| compound | case | method | remark | smallest interatomic distance between non-bonded adsorbate I and surface Hf atoms [Å] | maximum change in I–Si bond length upon adsorption [Å] |
|---|---|---|---|---|---|
| SiI4 adsorbed on fluorinated monoclinic HfO2(-111), with 18.3 F per nm² | coverage 0.76 per nm², intact | r2SCAN+rVV10 | the surface is metastable, as it has a lower form | 4.01 | 0.025 |